Zn2Sn2SbP3 (space group C2), (100) surface, ending in half a plane of SbP over Sn, from the bulk band edges; HSE06; ionization potential 5.2 eV
Ba2ZrTiO6 (space group Fm-3m), (110) surface, ending in 2 O over Ba2ZrTiO2, from the bulk band edges; HSE06; ionization potential 7.2 eV